Simulation summary

According to ωB97M-V//ωB97X-D3(BJ), gaseous Ir(allyl)(CO)2 (name: (allyl)dicarbonyliridium) has an Ir 5d character of the orbital vacated on vertical ionization of 80 %, an Ir 6s character of the orbital vacated on vertical ionization of 15 % and a root-mean-square orbital radius r_rms of the electron removed by vertical ionization of 1.3 Å.
At the ωB97M-V//ωB97X-D3(BJ) level, gaseous IrFCl2 (name: dichlorofluoroiridium) shows an Ir 5d character of the orbital vacated on vertical ionization of 66 %, a Cl 3p character of the orbital vacated on vertical ionization of 32 % and a root-mean-square orbital radius r_rms of the electron removed by vertical ionization of 1.5 Å.